Computed values

CdS in R3m
functional: HSE06 hybrid DFT
calculated least direct gap: 2.17 eV
calculated band gap with spin-orbit coupling: 2.16 eV
lab value: CdS (wurtzite, P63mc): band gap = 2.5 eV; CdS (wurtzite, zincblende): band gap = 2.42 eV (300 K, direct)

Aurivillius Bi₂NbO₅F in Pca2₁
functional: r2SCAN meta-GGA
calculated least direct gap: 2.71 eV
calculated band gap with spin-orbit coupling: 2.50 eV

Eu₂RuH₆ in Fm-3m
functional: HSE06 hybrid DFT
calculated least direct gap: 1.88 eV

ZrI₂Br in Cmcm
functional: HSE06 hybrid DFT
calculated least direct gap: 0.95 eV

Na₂MnH₉ in P-62m
functional: HSE06 hybrid DFT
calculated least direct gap: 5.30 eV
calculated band gap with spin-orbit coupling: 5.25 eV

CsNpGeI₆ in C2
functional: HSE06 hybrid DFT
calculated least direct gap: 3.20 eV

K4Bi2O5 in P-1
functional: HSE06 hybrid DFT
calculated least direct gap: 3.79 eV
calculated band gap with spin-orbit coupling: 3.70 eV
calculated least direct gap with spin-orbit coupling: 3.71 eV

V2MoSe4S2 in P3m1
functional: HSE06 hybrid DFT
calculated least direct gap: 1.16 eV